FeZrF6 (Fm-3m): calculated and measured properties

Lattice constant a. In the lab it is 8.086 Å (ordered ReO3 type, cubic, 298 K). Calculations give 8.109 Å with r²SCAN and 8.092 Å with GGA-PBEsol.